Within r2SCAN meta-GGA, an O atom (neighbours Zn at 1.88 Å (which has 4 O), Zn at 1.93 Å (4 O), In at 2.07 Å (5 O); 3.32 Å from the defect) at an O vacancy (charge 0; the missing O was bonded to 3 In; nearest metals In at 1.8 Å, In at 1.9 Å, In at 2.3 Å, Zn at 3.1 Å and Zn at 3.2 Å) in amorphous In-Zn oxide (In:Zn = 1:5) (remark: not checked against measurements; a learned potential made the glass; with the core hole its sign may differ) is found to have an initial-state O 1s core-level shift (CLS) from the mean O binding energy in the defect-free film of -0.40 eV and an O 1s binding energy shift without final-state effects, relative to the same atom in the absence of the defect of 0.17 eV.